Relaxed structures from a DFT study of Rh(C2H4)2(acac) adsorbed on Rh(111) precovered with 11.4 Al per nm²

They can include metastable forms and reference structures, such as a clean host or a free molecule. Learned potentials proposed many of the starting structures, and made any amorphous part.

A slab (Al18C9H15O2Rh101), relaxed in rev-vdW-DF2 with the first 50 atoms held:
145
Lattice="13.4753 0 0 -6.7377 11.67 0 0 0 25" pbc="T T F"
Rh 0 1.556 6
Rh 2.695 1.556 6
Rh 5.39 1.556 6
Rh 8.085 1.556 6
Rh 10.78 1.556 6
Rh -1.347 3.89 6
Rh 1.348 3.89 6
Rh 4.043 3.89 6
Rh 6.738 3.89 6
Rh 9.433 3.89 6
Rh -2.695 6.224 6
Rh 0 6.224 6
Rh 2.695 6.224 6
Rh 5.39 6.224 6
Rh 8.085 6.224 6
Rh -4.043 8.558 6
Rh -1.347 8.558 6
Rh 1.348 8.558 6
Rh 4.043 8.558 6
Rh 6.738 8.558 6
Rh -5.39 10.892 6
Rh -2.695 10.892 6
Rh 0 10.892 6
Rh 2.695 10.892 6
Rh 5.39 10.892 6
Rh 1.348 0.778 8.2
Rh 4.043 0.778 8.2
Rh 6.738 0.778 8.2
Rh 9.433 0.778 8.2
Rh 12.128 0.778 8.2
Rh 0 3.112 8.2
Rh 2.695 3.112 8.2
Rh 5.39 3.112 8.2
Rh 8.085 3.112 8.2
Rh 10.78 3.112 8.2
Rh -1.347 5.446 8.2
Rh 1.348 5.446 8.2
Rh 4.043 5.446 8.2
Rh 6.738 5.446 8.2
Rh 9.433 5.446 8.2
Rh -2.695 7.78 8.2
Rh 0 7.78 8.2
Rh 2.695 7.78 8.2
Rh 5.39 7.78 8.2
Rh 8.085 7.78 8.2
Rh -4.043 10.114 8.2
Rh -1.347 10.114 8.2
Rh 1.348 10.114 8.2
Rh 4.043 10.114 8.2
Rh 6.738 10.114 8.2
Rh 4.038 2.326 10.345
Rh 1.338 7.004 10.344
Rh 2.693 0.001 10.36
Rh 10.796 0.001 10.363
Rh 13.472 0.002 10.391
Rh -1.345 2.337 10.411
Rh 1.334 2.333 10.397
Rh 6.738 2.336 10.363
Rh 9.438 2.333 10.356
Rh -2.69 4.665 10.358
Rh 0.003 4.652 10.37
Rh 2.69 4.659 10.352
Rh 5.391 4.676 10.361
Rh 8.07 4.682 10.35
Rh -4.044 7.008 10.382
Rh -1.343 6.999 10.355
Rh 4.047 7.002 10.377
Rh 6.738 7.002 10.371
Rh -5.389 9.336 10.363
Rh -2.699 9.336 10.384
Rh 0.002 9.336 10.366
Rh 2.694 9.341 10.365
Rh 5.393 9.325 10.36
Rh -1.353 11.667 10.372
Rh 1.351 11.668 10.362
Rh 4.038 3.917 12.539
Rh 9.413 3.909 12.522
Rh 2.698 6.207 12.54
Rh 2.686 1.572 12.596
Rh 5.373 1.586 12.632
Rh 8.082 1.582 12.582
Rh 10.747 1.579 12.641
Rh 1.351 3.903 12.62
Rh 6.719 3.91 12.608
Rh -2.699 6.212 12.572
Rh 0.016 6.189 12.59
Rh 8.056 6.232 12.637
Rh -1.338 8.539 12.612
Rh 1.362 8.541 12.616
Rh 6.704 8.541 12.586
Rh 4.044 8.56 12.616
Rh -5.393 10.925 12.591
Rh -2.715 10.906 12.61
Rh 0.003 10.897 12.613
Rh 2.726 10.917 12.613
Rh 5.388 10.863 12.56
Rh -1.365 3.917 12.697
Rh 5.379 6.214 12.705
Rh -4.076 8.564 12.704
Rh -0.001 1.555 12.848
Al 11.894 0.552 14.505
Al 10.527 3.209 14.529
Al 7.796 9.507 14.508
Al 5.326 0.036 14.586
Al 8.22 0.108 14.559
Al 1.633 0.674 14.607
Al 6.749 2.386 14.611
Al 3.839 2.545 14.557
Al 0.078 3.313 14.633
Al 8.074 4.66 14.576
Al 3.901 5.349 14.567
Al -1.309 6.712 14.576
Al 1.455 6.777 14.572
Al 9.472 6.901 14.604
Al 5.386 7.869 14.58
Al -2.671 9.329 14.583
Al 0.063 9.294 14.613
Al 2.841 9.39 14.56
O 12.05 0.065 16.222
O 7.154 9.477 16.165
C 5.97 8.673 16.44
C -0.014 3.086 16.629
Rh 0.672 0.008 16.72
H -1.094 2.939 16.825
H -3.587 10.507 16.756
C 4.571 10.808 16.941
H 7.164 6.933 16.984
C 4.851 9.476 16.985
H 9.561 0.389 17.092
H 3.359 0.622 17.133
H 0.231 4.069 17.082
C -4.001 11.398 17.24
C 0.795 1.991 17.322
H 1.859 2.285 17.378
C 6.368 7.561 17.413
H 5.509 6.91 17.641
H 4.158 8.899 17.606
C 3.485 11.455 17.74
H 2.873 10.713 18.268
H 0.434 1.882 18.367
H 6.744 7.992 18.359
C -4.828 11.241 18.363
H 10.665 0.478 18.476
H -5.12 10.237 18.689
H 1.844 0.353 19.123

A slab (Al18C9H15O2Rh101), relaxed in rev-vdW-DF2 with the first 50 atoms held:
145
Lattice="13.4753 0 0 -6.7377 11.67 0 0 0 25" pbc="T T F"
Rh 0 1.556 6
Rh 2.695 1.556 6
Rh 5.39 1.556 6
Rh 8.085 1.556 6
Rh 10.78 1.556 6
Rh -1.347 3.89 6
Rh 1.348 3.89 6
Rh 4.043 3.89 6
Rh 6.738 3.89 6
Rh 9.433 3.89 6
Rh -2.695 6.224 6
Rh 0 6.224 6
Rh 2.695 6.224 6
Rh 5.39 6.224 6
Rh 8.085 6.224 6
Rh -4.043 8.558 6
Rh -1.347 8.558 6
Rh 1.348 8.558 6
Rh 4.043 8.558 6
Rh 6.738 8.558 6
Rh -5.39 10.892 6
Rh -2.695 10.892 6
Rh 0 10.892 6
Rh 2.695 10.892 6
Rh 5.39 10.892 6
Rh 1.348 0.778 8.2
Rh 4.043 0.778 8.2
Rh 6.738 0.778 8.2
Rh 9.433 0.778 8.2
Rh 12.128 0.778 8.2
Rh 0 3.112 8.2
Rh 2.695 3.112 8.2
Rh 5.39 3.112 8.2
Rh 8.085 3.112 8.2
Rh 10.78 3.112 8.2
Rh -1.347 5.446 8.2
Rh 1.348 5.446 8.2
Rh 4.043 5.446 8.2
Rh 6.738 5.446 8.2
Rh 9.433 5.446 8.2
Rh -2.695 7.78 8.2
Rh 0 7.78 8.2
Rh 2.695 7.78 8.2
Rh 5.39 7.78 8.2
Rh 8.085 7.78 8.2
Rh -4.043 10.114 8.2
Rh -1.347 10.114 8.2
Rh 1.348 10.114 8.2
Rh 4.043 10.114 8.2
Rh 6.738 10.114 8.2
Rh 4.048 2.331 10.336
Rh 2.679 9.327 10.348
Rh 4.037 11.667 10.35
Rh -1.348 2.346 10.386
Rh 1.346 2.336 10.356
Rh 6.733 2.342 10.363
Rh 9.428 2.341 10.363
Rh -2.701 4.686 10.375
Rh 0.006 4.687 10.381
Rh 2.695 4.679 10.361
Rh 5.397 4.666 10.354
Rh 8.08 4.671 10.355
Rh -1.357 7.008 10.4
Rh 1.34 7.014 10.389
Rh 4.055 6.999 10.357
Rh 6.739 7.003 10.364
Rh 9.438 6.988 10.359
Rh -5.392 9.337 10.362
Rh -2.671 9.319 10.361
Rh -0.005 9.329 10.429
Rh 5.404 9.333 10.37
Rh -6.73 11.663 10.384
Rh -4.039 11.667 10.357
Rh -1.334 11.666 10.363
Rh 1.334 11.656 10.355
Rh 8.08 1.546 12.544
Rh 4.037 3.902 12.546
Rh -4.054 8.572 12.5
Rh 4.064 8.55 12.542
Rh -2.695 10.894 12.527
Rh 10.75 1.548 12.645
Rh 2.683 1.571 12.551
Rh 5.366 1.583 12.64
Rh -1.365 3.902 12.606
Rh 1.342 3.902 12.607
Rh 6.711 3.894 12.637
Rh 9.425 3.887 12.573
Rh 2.71 6.223 12.594
Rh 5.394 6.224 12.623
Rh 8.056 6.227 12.58
Rh 2.701 10.897 12.552
Rh 5.39 10.901 12.59
Rh 0.007 1.563 12.654
Rh -2.728 6.213 12.72
Rh -0.004 6.233 12.657
Rh 6.742 8.546 12.669
Rh 1.38 8.552 12.702
Rh -5.372 10.88 12.726
Rh 0 10.905 12.697
Rh -1.377 8.539 12.792
Al 8.094 4.671 14.519
Al 9.247 7.204 14.501
Al 2.966 9.421 14.514
Al -3.716 9.956 14.523
Al 5.21 0.012 14.553
Al 9.14 0.605 14.575
Al 12.03 0.734 14.628
Al 1.541 0.842 14.633
Al 6.846 2.277 14.587
Al 3.806 2.511 14.568
Al -0.001 3.216 14.589
Al 10.688 3.256 14.562
Al 4.14 5.288 14.591
Al 1.409 5.584 14.556
Al 5.281 7.759 14.595
Al 0.055 9.308 14.639
Al 6.641 10.092 14.63
Al -1.375 6.671 14.708
O -3.966 8.577 15.744
O 8.565 5.993 15.806
C 0.051 9.196 16.642
H 0.084 4.651 16.935
H 0.758 7.183 16.931
C -3.331 8.239 17.009
H 1.021 9.623 16.976
H -0.717 9.888 17.02
C 8.897 6.014 17.137
Rh -1.913 6.657 17.081
C -0.117 7.799 17.201
H 11.207 3.912 17.301
H -2.618 10.266 17.288
H 8.706 3.913 17.527
C -3.956 7.112 17.701
H 7.243 4.864 17.835
C -0.502 5.064 17.761
C -3.175 9.492 17.835
C 8.344 4.877 17.923
C -1.809 4.65 17.969
H -4.166 9.914 18.082
H -0.164 7.814 18.314
H 0.084 5.503 18.571
H -3.918 7.118 18.796
H -2.637 9.281 18.771
H -2.277 4.749 18.954
H 8.617 4.954 18.982

A slab (Al18C9H15O2Rh101), relaxed in rev-vdW-DF2 with the first 50 atoms held:
145
Lattice="13.4753 0 0 -6.7377 11.67 0 0 0 25" pbc="T T F"
Rh 0 1.556 6
Rh 2.695 1.556 6
Rh 5.39 1.556 6
Rh 8.085 1.556 6
Rh 10.78 1.556 6
Rh -1.347 3.89 6
Rh 1.348 3.89 6
Rh 4.043 3.89 6
Rh 6.738 3.89 6
Rh 9.433 3.89 6
Rh -2.695 6.224 6
Rh 0 6.224 6
Rh 2.695 6.224 6
Rh 5.39 6.224 6
Rh 8.085 6.224 6
Rh -4.043 8.558 6
Rh -1.347 8.558 6
Rh 1.348 8.558 6
Rh 4.043 8.558 6
Rh 6.738 8.558 6
Rh -5.39 10.892 6
Rh -2.695 10.892 6
Rh 0 10.892 6
Rh 2.695 10.892 6
Rh 5.39 10.892 6
Rh 1.348 0.778 8.2
Rh 4.043 0.778 8.2
Rh 6.738 0.778 8.2
Rh 9.433 0.778 8.2
Rh 12.128 0.778 8.2
Rh 0 3.112 8.2
Rh 2.695 3.112 8.2
Rh 5.39 3.112 8.2
Rh 8.085 3.112 8.2
Rh 10.78 3.112 8.2
Rh -1.347 5.446 8.2
Rh 1.348 5.446 8.2
Rh 4.043 5.446 8.2
Rh 6.738 5.446 8.2
Rh 9.433 5.446 8.2
Rh -2.695 7.78 8.2
Rh 0 7.78 8.2
Rh 2.695 7.78 8.2
Rh 5.39 7.78 8.2
Rh 8.085 7.78 8.2
Rh -4.043 10.114 8.2
Rh -1.347 10.114 8.2
Rh 1.348 10.114 8.2
Rh 4.043 10.114 8.2
Rh 6.738 10.114 8.2
Rh 1.347 2.339 10.348
Rh 4.048 2.333 10.335
Rh 2.694 4.665 10.346
Rh 2.688 9.347 10.334
Rh -4.039 11.668 10.345
Rh -0.004 0.011 10.385
Rh 5.399 0.004 10.353
Rh 8.079 0.002 10.36
Rh 10.784 0.013 10.366
Rh 6.738 2.338 10.383
Rh 9.428 2.339 10.368
Rh 12.116 2.342 10.386
Rh -2.693 4.665 10.366
Rh 0.008 4.67 10.387
Rh 5.403 4.665 10.37
Rh 8.08 4.667 10.366
Rh -1.345 6.989 10.389
Rh 1.326 7 10.373
Rh 4.05 6.995 10.366
Rh 6.738 7 10.377
Rh 9.429 6.998 10.368
Rh -5.383 9.328 10.399
Rh -2.693 9.329 10.369
Rh -0.005 9.325 10.377
Rh 5.4 9.331 10.36
Rh 2.681 1.56 12.544
Rh 4.045 3.904 12.549
Rh -2.744 6.203 12.542
Rh 2.706 6.208 12.546
Rh 4.042 8.576 12.53
Rh -2.705 10.888 12.538
Rh -0.002 1.577 12.628
Rh 5.351 1.566 12.642
Rh 8.087 1.57 12.597
Rh -1.364 3.892 12.633
Rh 1.376 3.87 12.575
Rh 9.43 3.878 12.595
Rh 8.076 6.247 12.603
Rh -1.366 8.563 12.632
Rh 1.377 8.566 12.606
Rh -5.375 10.916 12.647
Rh -0.011 10.899 12.635
Rh 2.714 10.912 12.578
Rh 5.386 10.894 12.598
Rh 10.76 1.556 12.672
Rh 6.723 3.913 12.669
Rh 5.382 6.221 12.669
Rh -4.026 8.556 12.683
Rh 6.723 8.552 12.712
Rh 0.003 6.196 12.802
Al 8.211 4.767 14.518
Al -1.623 6.981 14.508
Al 8.225 0.088 14.568
Al 12.07 0.741 14.572
Al 1.413 1.019 14.592
Al 6.702 2.367 14.58
Al 3.769 2.505 14.567
Al 10.721 3.217 14.566
Al 0.078 4.291 14.57
Al 3.906 5.306 14.572
Al 1.576 6.981 14.571
Al 8.204 7.666 14.632
Al 5.131 7.794 14.589
Al 0.006 9.292 14.587
Al 2.951 9.474 14.58
Al -3.851 10.138 14.596
Al 6.733 10.146 14.647
Al -1.513 11.628 14.595
O -2.164 6.403 16.125
O 8.586 5.336 16.164
H 8.954 2.179 16.496
C 8.334 6.741 16.506
C 0.189 4.322 16.57
Rh 10.597 4.415 16.64
H 0.371 5.381 16.832
H 6.209 6.322 16.786
H 1.103 3.772 16.868
H 10.606 1.679 17.133
C 9.835 2.456 17.09
C -2.692 7.19 17.145
C -1.032 3.787 17.301
C 7.05 6.779 17.331
C -4.029 7.346 17.282
H -0.992 2.684 17.355
H -0.963 8.419 17.451
H 6.77 7.813 17.585
C -1.657 7.79 18.037
H -4.339 8.011 18.095
C 9.674 3.338 18.175
H -1.066 4.167 18.345
H 7.189 6.211 18.27
H 8.702 3.805 18.357
H -1.049 6.999 18.509
H -2.114 8.405 18.823
H 10.343 3.279 19.038

A slab (Al18C9H15O2Rh101), relaxed in rev-vdW-DF2 with the first 50 atoms held:
145
Lattice="13.4753 0 0 -6.7377 11.67 0 0 0 25" pbc="T T F"
Rh 0 1.556 6
Rh 2.695 1.556 6
Rh 5.39 1.556 6
Rh 8.085 1.556 6
Rh 10.78 1.556 6
Rh -1.347 3.89 6
Rh 1.348 3.89 6
Rh 4.043 3.89 6
Rh 6.738 3.89 6
Rh 9.433 3.89 6
Rh -2.695 6.224 6
Rh 0 6.224 6
Rh 2.695 6.224 6
Rh 5.39 6.224 6
Rh 8.085 6.224 6
Rh -4.043 8.558 6
Rh -1.347 8.558 6
Rh 1.348 8.558 6
Rh 4.043 8.558 6
Rh 6.738 8.558 6
Rh -5.39 10.892 6
Rh -2.695 10.892 6
Rh 0 10.892 6
Rh 2.695 10.892 6
Rh 5.39 10.892 6
Rh 1.348 0.778 8.2
Rh 4.043 0.778 8.2
Rh 6.738 0.778 8.2
Rh 9.433 0.778 8.2
Rh 12.128 0.778 8.2
Rh 0 3.112 8.2
Rh 2.695 3.112 8.2
Rh 5.39 3.112 8.2
Rh 8.085 3.112 8.2
Rh 10.78 3.112 8.2
Rh -1.347 5.446 8.2
Rh 1.348 5.446 8.2
Rh 4.043 5.446 8.2
Rh 6.738 5.446 8.2
Rh 9.433 5.446 8.2
Rh -2.695 7.78 8.2
Rh 0 7.78 8.2
Rh 2.695 7.78 8.2
Rh 5.39 7.78 8.2
Rh 8.085 7.78 8.2
Rh -4.043 10.114 8.2
Rh -1.347 10.114 8.2
Rh 1.348 10.114 8.2
Rh 4.043 10.114 8.2
Rh 6.738 10.114 8.2
Rh 0 4.666 10.342
Rh 10.774 4.667 10.342
Rh -4.04 6.996 10.346
Rh 4.048 7.004 10.338
Rh 6.746 7 10.338
Rh -5.388 9.337 10.346
Rh 5.391 9.34 10.342
Rh 10.764 -0.001 10.381
Rh 1.359 2.331 10.381
Rh 4.052 2.328 10.368
Rh 6.728 2.333 10.378
Rh 9.414 2.322 10.382
Rh 12.111 2.329 10.394
Rh 2.71 4.671 10.389
Rh 5.401 4.665 10.361
Rh 8.078 4.671 10.356
Rh -1.353 7.013 10.36
Rh 1.345 7.019 10.357
Rh -2.679 9.338 10.376
Rh 0.001 9.34 10.407
Rh 2.693 9.33 10.37
Rh -4.034 11.666 10.375
Rh -1.329 11.666 10.385
Rh 1.339 11.665 10.4
Rh 6.726 11.668 10.379
Rh 9.436 3.901 12.535
Rh 0.01 6.204 12.524
Rh 5.384 6.235 12.547
Rh 4.083 8.539 12.535
Rh -4.047 8.569 12.532
Rh -0.01 1.564 12.645
Rh 2.695 1.566 12.608
Rh 8.037 1.596 12.633
Rh -1.363 3.901 12.593
Rh 1.335 3.912 12.633
Rh 4.064 3.898 12.633
Rh 6.736 3.939 12.627
Rh -2.716 6.207 12.594
Rh 2.717 6.242 12.589
Rh 6.727 8.572 12.551
Rh -2.715 10.884 12.619
Rh 2.702 10.859 12.624
Rh 5.378 10.885 12.611
Rh 5.353 1.571 12.652
Rh 8.078 6.261 12.655
Rh -1.367 8.522 12.684
Rh 1.368 8.519 12.681
Rh -5.398 10.88 12.652
Rh 0.002 10.889 12.711
Rh 10.729 1.554 12.755
Al 9.063 0.589 14.509
Al -1.292 6.659 14.539
Al 2.931 9.213 14.518
Al 5.247 0.003 14.569
Al 12.106 0.713 14.624
Al 1.456 0.757 14.632
Al 6.534 2.515 14.575
Al 2.777 3.132 14.573
Al -0.052 3.26 14.625
Al 10.689 3.354 14.591
Al 8.222 4.677 14.563
Al 4.151 5.564 14.566
Al 1.348 5.804 14.583
Al 6.514 7.118 14.567
Al -3.974 7.182 14.58
Al 0.008 9.216 14.597
Al 6.592 9.933 14.6
Al -3.911 9.957 14.572
O 8.663 0.267 16.22
O 5.693 0.452 16.245
C 6.141 1.834 16.505
C 3.166 9.136 16.495
H 4.057 2.47 16.641
Rh 0.4 10.427 16.639
H 3.793 8.253 16.729
H -2.081 9.198 16.715
H 3.755 10.024 16.779
C 4.996 2.545 17.215
H -0.794 7.991 17.232
H 1.441 8.051 17.247
C -1.127 9.034 17.229
C 1.843 9.08 17.245
C 8.496 1.179 17.253
C 7.357 1.896 17.36
H 5.215 3.614 17.364
H 10.577 1.513 17.635
C 9.66 1.237 18.185
H 4.81 2.076 18.198
H 7.322 2.614 18.185
H 1.974 9.384 18.305
C -0.76 9.879 18.294
H -1.38 10.747 18.54
H 9.841 0.248 18.637
H 9.493 1.968 18.985
H -0.119 9.511 19.099

A slab (Al18C9H15O2Rh101), relaxed in rev-vdW-DF2 with the first 50 atoms held:
145
Lattice="13.4753 0 0 -6.7377 11.67 0 0 0 25" pbc="T T F"
Rh 0 1.556 6
Rh 2.695 1.556 6
Rh 5.39 1.556 6
Rh 8.085 1.556 6
Rh 10.78 1.556 6
Rh -1.347 3.89 6
Rh 1.348 3.89 6
Rh 4.043 3.89 6
Rh 6.738 3.89 6
Rh 9.433 3.89 6
Rh -2.695 6.224 6
Rh 0 6.224 6
Rh 2.695 6.224 6
Rh 5.39 6.224 6
Rh 8.085 6.224 6
Rh -4.043 8.558 6
Rh -1.347 8.558 6
Rh 1.348 8.558 6
Rh 4.043 8.558 6
Rh 6.738 8.558 6
Rh -5.39 10.892 6
Rh -2.695 10.892 6
Rh 0 10.892 6
Rh 2.695 10.892 6
Rh 5.39 10.892 6
Rh 1.348 0.778 8.2
Rh 4.043 0.778 8.2
Rh 6.738 0.778 8.2
Rh 9.433 0.778 8.2
Rh 12.128 0.778 8.2
Rh 0 3.112 8.2
Rh 2.695 3.112 8.2
Rh 5.39 3.112 8.2
Rh 8.085 3.112 8.2
Rh 10.78 3.112 8.2
Rh -1.347 5.446 8.2
Rh 1.348 5.446 8.2
Rh 4.043 5.446 8.2
Rh 6.738 5.446 8.2
Rh 9.433 5.446 8.2
Rh -2.695 7.78 8.2
Rh 0 7.78 8.2
Rh 2.695 7.78 8.2
Rh 5.39 7.78 8.2
Rh 8.085 7.78 8.2
Rh -4.043 10.114 8.2
Rh -1.347 10.114 8.2
Rh 1.348 10.114 8.2
Rh 4.043 10.114 8.2
Rh 6.738 10.114 8.2
Rh 2.69 -0.001 10.343
Rh 4.045 2.326 10.325
Rh 5.398 4.668 10.342
Rh 10.762 4.677 10.347
Rh 1.344 6.996 10.331
Rh 8.089 0.001 10.382
Rh 13.469 0 10.404
Rh 1.337 2.334 10.371
Rh 6.754 2.33 10.375
Rh 9.445 2.322 10.392
Rh 12.122 2.32 10.378
Rh 0.001 4.664 10.355
Rh 2.7 4.677 10.362
Rh 8.091 4.667 10.37
Rh -4.044 7.01 10.384
Rh -1.358 7.014 10.357
Rh 4.053 7 10.359
Rh 6.742 7.005 10.357
Rh -2.693 9.331 10.385
Rh 0.007 9.339 10.371
Rh 2.695 9.342 10.362
Rh 5.39 9.34 10.393
Rh 8.08 9.338 10.366
Rh -1.355 11.669 10.367
Rh 4.043 11.666 10.428
Rh 2.7 1.589 12.526
Rh -1.365 3.893 12.521
Rh 4.041 3.897 12.527
Rh 0.014 6.231 12.546
Rh 1.376 8.503 12.533
Rh 8.104 1.549 12.636
Rh 5.372 1.586 12.629
Rh 1.342 3.927 12.627
Rh 6.721 3.895 12.605
Rh 9.419 3.878 12.608
Rh -2.695 6.237 12.639
Rh 2.7 6.227 12.608
Rh 5.377 6.191 12.606
Rh 8.059 6.229 12.598
Rh 4.025 8.543 12.58
Rh 6.71 8.525 12.614
Rh -5.387 10.932 12.601
Rh -2.728 10.914 12.601
Rh -0.024 10.926 12.589
Rh -0.01 1.607 12.739
Rh 10.786 1.564 12.741
Rh -4.084 8.596 12.675
Rh -1.317 8.58 12.659
Rh 2.634 10.852 12.735
Rh 5.398 10.883 12.723
Al 1.628 0.82 14.518
Al 10.816 4.505 14.536
Al 5.457 7.631 14.536
Al 0.78 9.7 14.497
Al 5.332 0.022 14.571
Al 6.801 2.341 14.587
Al 3.834 2.496 14.562
Al -0.11 3.391 14.563
Al 7.992 4.717 14.577
Al 4.067 5.257 14.573
Al 1.33 5.725 14.592
Al -1.189 6.982 14.569
Al 9.324 7.038 14.608
Al -2.692 9.376 14.598
Al 7.523 9.648 14.569
Al 3.97 10.008 14.587
Al 9.36 0.798 14.66
Al 12.295 0.658 14.752
O 0.425 0.372 15.827
O 4.709 8.76 15.794
H 9.938 2.731 16.397
C 1.213 9.701 16.441
C 7.124 10.638 16.367
H 1.848 8.818 16.62
Rh 3.976 11.601 16.585
H 7.873 0.157 16.794
H -4.214 10.673 16.865
C 1.86 10.998 16.874
H 0.262 9.526 16.98
C 4.766 9.572 16.969
H -1.194 2.282 17.056
C 5.822 10.515 17.137
C 10.132 1.972 17.167
C -5.191 10.516 17.353
C 11.471 1.735 17.549
H -5.176 9.51 17.8
H 9.312 1.862 17.884
H 2.191 10.986 17.94
H 3.154 8.528 17.996
C 4.187 8.857 18.16
H 5.953 10.803 18.192
H -5.291 11.263 18.162
H 4.797 7.957 18.356
H 11.71 1.412 18.567
H 4.221 9.494 19.054

A slab (Al18Rh100), relaxed in rev-vdW-DF2 with the first 50 atoms held:
118
Lattice="13.4753 0 0 -6.7377 11.67 0 0 0 25" pbc="T T F"
Rh 0 1.556 6
Rh 2.695 1.556 6
Rh 5.39 1.556 6
Rh 8.085 1.556 6
Rh 10.78 1.556 6
Rh -1.347 3.89 6
Rh 1.348 3.89 6
Rh 4.043 3.89 6
Rh 6.738 3.89 6
Rh 9.433 3.89 6
Rh -2.695 6.224 6
Rh 0 6.224 6
Rh 2.695 6.224 6
Rh 5.39 6.224 6
Rh 8.085 6.224 6
Rh -4.043 8.558 6
Rh -1.347 8.558 6
Rh 1.348 8.558 6
Rh 4.043 8.558 6
Rh 6.738 8.558 6
Rh -5.39 10.892 6
Rh -2.695 10.892 6
Rh 0 10.892 6
Rh 2.695 10.892 6
Rh 5.39 10.892 6
Rh 1.348 0.778 8.2
Rh 4.043 0.778 8.2
Rh 6.738 0.778 8.2
Rh 9.433 0.778 8.2
Rh 12.128 0.778 8.2
Rh 0 3.112 8.2
Rh 2.695 3.112 8.2
Rh 5.39 3.112 8.2
Rh 8.085 3.112 8.2
Rh 10.78 3.112 8.2
Rh -1.347 5.446 8.2
Rh 1.348 5.446 8.2
Rh 4.043 5.446 8.2
Rh 6.738 5.446 8.2
Rh 9.433 5.446 8.2
Rh -2.695 7.78 8.2
Rh 0 7.78 8.2
Rh 2.695 7.78 8.2
Rh 5.39 7.78 8.2
Rh 8.085 7.78 8.2
Rh -4.043 10.114 8.2
Rh -1.347 10.114 8.2
Rh 1.348 10.114 8.2
Rh 4.043 10.114 8.2
Rh 6.738 10.114 8.2
Rh 4.05 2.329 10.348
Rh 1.35 7.001 10.349
Rh -5.385 9.335 10.344
Rh -0.001 0 10.369
Rh 2.699 -0.001 10.353
Rh 5.38 0.002 10.362
Rh 8.083 0 10.351
Rh 10.783 -0.001 10.385
Rh -1.343 2.331 10.361
Rh 1.348 2.336 10.371
Rh 6.734 2.339 10.363
Rh 9.432 2.334 10.353
Rh 0.007 4.668 10.363
Rh 2.7 4.673 10.374
Rh 5.396 4.665 10.357
Rh 8.09 4.67 10.373
Rh 10.772 4.671 10.357
Rh -4.038 7 10.38
Rh -1.355 7.008 10.353
Rh 4.055 6.997 10.373
Rh 6.742 7.001 10.354
Rh -2.695 9.335 10.373
Rh 0.009 9.331 10.369
Rh 2.688 9.332 10.376
Rh 5.385 9.33 10.37
Rh 8.085 1.559 12.549
Rh 2.682 1.565 12.563
Rh 10.773 1.568 12.614
Rh -1.344 3.876 12.554
Rh 1.342 3.908 12.647
Rh 4.045 3.903 12.565
Rh 6.721 3.899 12.623
Rh 9.426 3.874 12.614
Rh -2.679 6.218 12.649
Rh 0.022 6.232 12.557
Rh 2.699 6.232 12.616
Rh 5.387 6.225 12.629
Rh 8.065 6.234 12.604
Rh 1.355 8.539 12.624
Rh -1.335 8.571 12.603
Rh 4.039 8.553 12.625
Rh 6.724 8.554 12.566
Rh -5.403 10.908 12.565
Rh -2.707 10.908 12.625
Rh -0.001 10.893 12.556
Rh 5.379 10.891 12.622
Rh 0.005 1.563 12.694
Rh 5.374 1.569 12.681
Rh -4.067 8.58 12.651
Rh 2.666 10.889 12.672
Al 1.599 0.651 14.595
Al 12.101 0.741 14.617
Al 9.343 0.984 14.583
Al 6.848 2.324 14.596
Al 3.802 2.476 14.569
Al -0.061 3.254 14.61
Al 10.843 4.462 14.559
Al 8.007 4.72 14.581
Al 4.083 5.343 14.583
Al 1.322 5.666 14.595
Al 9.383 7.002 14.608
Al -1.139 7.052 14.564
Al 5.528 7.753 14.591
Al -2.683 9.366 14.607
Al 7.815 9.503 14.572
Al 1.097 9.985 14.573
Al 3.994 10.031 14.624
Al -1.272 11.61 14.596
